First-principles data

fcc Co, Hf substitutional | GGA-PBEsol | solute local moment -0.3 μ_B | difference in total spin moment between the defective and perfect supercells, M(defect) − M(perfect) -5.1 μ_B
bcc Fe, Ni substitutional | GGA-PBEsol | solute local moment 0.9 μ_B | difference in total spin moment between the defective and perfect supercells, M(defect) − M(perfect) 0.0 μ_B